Calculated properties

According to HSE06 + SOC, In0.1875Ga0.8125As0.0625P0.9375/In0.5625Ga0.4375As0.8125P0.1875, pseudomorphic on GaAs(001) has a CBM of the second layer relative to the first layer of -0.522 eV, a VBM of the first layer relative to the second layer of -0.430 eV, a computed bandgap of the first layer of 1.84 eV and a computed bandgap of the second layer of 0.889 eV.
At the HSE06 + SOC level, GaAs1−xSbx (x = 0.6875)/GaSb, pseudomorphic on GaAs0.3125Sb0.6875(001) shows a CBM of the second layer relative to the first layer of 0.342 eV, a VBM of the first layer relative to the second layer of -0.246 eV, a computed bandgap of the first layer of 0.605 eV and a computed bandgap of the second layer of 0.701 eV.
According to HSE06 + SOC, Al0.5Ga0.5As0.8125Sb0.1875/In0.1875Ga0.8125As0.5625Sb0.4375, pseudomorphic on InP(001) has a CBM of the second layer relative to the first layer of -0.404 eV, a VBM of the first layer relative to the second layer of -0.381 eV, a computed bandgap of the first layer of 1.36 eV and a computed bandgap of the second layer of 0.576 eV.
At the HSE06 + SOC level, Ge/Si1−xGex (x = 0.375), pseudomorphic on Si0.3125Ge0.6875(001) shows a CBM of the second layer relative to the first layer of -0.404 eV, a VBM of the first layer relative to the second layer of 0.510 eV, a computed bandgap of the first layer of 0.699 eV and a computed bandgap of the second layer of 0.805 eV.
At the HSE06 + SOC level, InxGa1−xAs (x = 0.1875)/In0.1875Al0.1875Ga0.625As, pseudomorphic on In0.1875Ga0.8125As(001) shows a CBM of the second layer relative to the first layer of 0.208 eV, a VBM of the first layer relative to the second layer of 0.0970 eV, a computed bandgap of the first layer of 0.981 eV and a computed bandgap of the second layer of 1.29 eV.
According to HSE06 + SOC, InxGa1−xP (x = 0.5)/In0.375Al0.5Ga0.125P, pseudomorphic on GaAs(001) has a CBM of the second layer relative to the first layer of -0.0617 eV, a VBM of the first layer relative to the second layer of 0.248 eV, a computed bandgap of the first layer of 1.94 eV and a computed bandgap of the second layer of 2.13 eV.
According to HSE06 + SOC, Si/Si1−xGex (x = 0.25), pseudomorphic on Si0.75Ge0.25(110) has a CBM of the second layer relative to the first layer of 0.134 eV, a VBM of the first layer relative to the second layer of -0.152 eV, a computed bandgap of the first layer of 1.05 eV and a computed bandgap of the second layer of 1.04 eV. In experiments on the interface of Si with Si0.75Ge0.25, the conduction band offset is 0 eV (in size, film, strained, on unstrained Si (y = 0), error 60 meV, in situ x-ray photoemission). In experiments on the interface of Si0.75Ge0.25 with Si, the valence band offset is 0.13 eV (Si0.75Ge0.25's edge is the higher).
At the HSE06 + SOC level, In0.6875Al0.3125As0.4375P0.5625/InxAl1−xAs (x = 0.875), pseudomorphic on InP(110) shows a CBM of the second layer relative to the first layer of -0.406 eV, a VBM of the first layer relative to the second layer of -0.445 eV, a computed bandgap of the first layer of 1.48 eV and a computed bandgap of the second layer of 0.625 eV.
According to HSE06 + SOC, Si1−xGex (x = 0.90625)/In0.0625Al0.9375As0.3125P0.6875, pseudomorphic on GaAs(110) (remark: this method failed a lab check: barrier for electrons) has a CBM of the second layer relative to the first layer of -0.109 eV.
At the HSE06 + SOC level, Si1−xSnx (x = 0.125)/Si, pseudomorphic on Si0.875Sn0.125(110) shows a CBM of the second layer relative to the first layer of -0.0889 eV, a VBM of the first layer relative to the second layer of 0.186 eV, a computed bandgap of the first layer of 0.839 eV and a computed bandgap of the second layer of 0.936 eV.
According to HSE06 + SOC, AlP1−xSbx (x = 0.75)/HgxMg1−xSe (x = 0.3125), pseudomorphic on AlP0.25Sb0.75(110) (remark: this method failed a lab check: barrier for electrons) has a CBM of the second layer relative to the first layer of -0.782 eV.
At the HSE06 + SOC level, InAs/In0.75Al0.25As0.6875P0.3125, pseudomorphic on In0.75Al0.25As(001) shows a CBM of the second layer relative to the first layer of 0.472 eV, a VBM of the first layer relative to the second layer of 0.270 eV, a computed bandgap of the first layer of 0.316 eV and a computed bandgap of the second layer of 1.06 eV.
At the HSE06 + SOC level, Si0.65625Ge0.34375/Si on Si(001) shows a CBM of the second layer relative to the first layer of -0.112 eV, a VBM of the first layer relative to the second layer of 0.359 eV, a computed bandgap of the first layer of 0.875 eV and a computed bandgap of the second layer of 1.12 eV.
According to a dielectric-dependent hybrid + SOC, NaTaO3/La0.5Bi0.5AlO3 on NaTaO3(001) (remark: this method failed a lab check: barrier for electrons) has a CBM of the second layer relative to the first layer of 0.476 eV.
According to HSE06 + SOC, InxAl1−xAs (x = 0.6875)/InxGa1−xAs (x = 0.4375), pseudomorphic on InP(001) has a CBM of the second layer relative to the first layer of -0.254 eV, a VBM of the first layer relative to the second layer of -0.122 eV, a computed bandgap of the first layer of 1.00 eV and a computed bandgap of the second layer of 0.627 eV.
According to HSE06 + SOC, In0.6875Al0.3125As/In0.375Al0.625As0.75Sb0.25 on In0.6875Al0.3125As(001) has a CBM of the second layer relative to the first layer of 0.464 eV, a VBM of the first layer relative to the second layer of -0.155 eV, a computed bandgap of the first layer of 0.980 eV and a computed bandgap of the second layer of 1.29 eV.